tetragonal ZnCdHg2S4 in I-42m, tetragonal; the Wannier-Mott model (on r2SCAN's masses and permittivity) (remark: by the Wannier-Mott model); binding energy of the lowest-lying singlet exciton with one-shot GW energies: 0.0176 eV
wurtz-stannite GaCd2AgS4; the Wannier-Mott model (on r2SCAN's masses and permittivity) (remark: by the Wannier-Mott model); binding energy of the lowest-lying singlet exciton with one-shot GW energies: 0.053 eV
monoclinic Zn3TeS2 in Cc, monoclinic; the Wannier-Mott model (on r2SCAN's masses and permittivity) (remark: by the Wannier-Mott model); binding energy of the lowest-lying singlet exciton with one-shot GW energies: 0.0382 eV